tetragonal barium iron niobate [P4/mmm, no. 123], 67% unlike-species pairs, P4/mmm ordering | GGA-PBE | density of states within about 0.4 eV of the Fermi level: 0.168 states/eV per atom | spin polarisation near the Fermi level: -40.10 % | largest spin moment on one atom: 3.839 μB
tetragonal AlW2 [P4_2/mnm, no. 136], +0.5% (110) biaxial strain | GGA-PBE | density of states within about 0.4 eV of the Fermi level: 0.536 states/eV per atom | energy relative to the unstrained cell: 1.094 meV/atom | mean in-plane stress, positive in tension: 2.223 GPa
hexagonal ordered Ta0.5Nb0.5N [P-6, no. 174], ε_[0001] = +3%, uniaxial | r²SCAN | density of states within about 0.4 eV of the Fermi level: 0.117 states/eV per atom
hexagonal Mg2Ba [P6_3/mmc, no. 194] | PBE+D3(BJ) (remark: doubtful: the cell isn't fully relaxed) | density of states within about 0.4 eV of the Fermi level: 0.733 states/eV per atom
trigonal TaSiC2 [P3m1, no. 156], +2.4% (0001) biaxial strain | AM05 | density of states within about 0.4 eV of the Fermi level: 0.275 states/eV per atom
monoclinic NbHf2TiO8 [P2, no. 3], ε_[010] = +1.5%, uniaxial | GGA-PBEsol (remark: doubtful: the average over energy may be far from the value at the Fermi level itself, and can even change the other way) | density of states within about 0.4 eV of the Fermi level: 0.326 states/eV per atom | spin polarisation near the Fermi level: 52.67 %
monoclinic Sn6C5 [C2/m, no. 12] | GGA-PBEsol | density of states within about 0.4 eV of the Fermi level: 0.292 states/eV per atom
NbW3Se6Te2 [Pm], +1.6% uniaxial strain along [010] | optB88-vdW (remark: doubtful) | density of states within about 0.4 eV of the Fermi level: 0.273 states/eV per atom